Formula & Symmetry & Theory & ⟨d⟩ from the Mo site to its 10 NNs [Å] \\
\hline
Mo$_3$GeSi$_5$ & Cm & GGA-PBE & 2.640 \\
HfTi$_2$MoSi$_8$ & Pm & r²SCAN & 2.688 \\